DFT results

When InSb (F-43m) with S replacing 1.56% of the Sb atoms (2.3×10²⁰ cm⁻³) (periodic array of neutral dopants, at the undoped r2SCAN+rVV10 lattice, no spin-orbit coupling) is calculated with r2SCAN (remark: the same calculation in HSE06 missed its lab check; the band is ill-defined at some k-points; the sampled k-points may miss some valleys), the optical effective mass of the electrons is 0.162 m_e and the unscreened plasma energy is 1.38 eV.